Computed values

Q: What does r²SCAN give for CuAu₇Ga₂Sb₂ in #139?
A: The plasma frequency is 5.77 eV, the square root of the mean-square Fermi velocity is 9.08 ×10⁵ m/s, the ρ·λ is 14.8 ×10⁻¹⁶ Ω m², the minimum unscreened plasma frequency is 2.92 eV, the largest principal value of ω_p is 6.76 eV and the product of resistivity and electron mean free path along the most favourable axis is 10.9 ×10⁻¹⁶ Ω m².

Q: What does r²SCAN give for magnesium niobate (MgNb₂O₆) in #14?
A: The shear modulus of elasticity is 66.0 GPa, the modulus of elasticity is 166 GPa, the Poisson's ratio is 0.26, the density is 4.72 g/cc, the incompressibility K is 110 GPa and the universal anisotropy is 0.64.
In the lab, MgNb2O6 (magnocolumbite, Pbcn) shows a density of 4.99 g/cm³.

Q: What does r2SCAN+U give for PbPuO₄ in #57?
A: The site-projected magnetic moment of Pu is 1.87 μB.

Task: estimate the r2SCAN+rVV10 result for Y₆IrTe₂ in #189.
Answer: electric field gradient V_zz at Te -8.04 ×10²¹ V/m² and EFG asymmetry parameter η at the Te site 0.00

Q: What does r2SCAN+rVV10 give for Na₂SmTbSe₄ in #10 (remark: 4f levels left out)?
A: The energy above hull (E_hull) is 1 meV per atom and the density is 5.42 g/cc.

Q: What does r2SCAN+rVV10 give for La₈IrAs₃Te₄ in #166?
A: The PDOS(E_F) of tellurium 5p orbitals per eV per atom of Te is 0.066.

Task: estimate the r²SCAN result for WCoNi2 in I-4m2.
Answer: λ at the reflectance dip 700 nm and R at the reflectance dip 56 %

Q: What does r²SCAN give for BaCa₂Pd in #63?
A: The electric field gradient V_zz at Ba is -4.88 ×10²¹ V/m², the EFG asymmetry parameter η at the Ba site is 0.36, the unsigned quadrupole coupling constant (QCC) of Ba is 27.8 MHz, the highest NQR transition frequency for Ba is 14.2 MHz, the electric field gradient V_zz at Ca is 0.88 ×10²¹ V/m² and the EFG asymmetry parameter η at the Ca site is 0.52.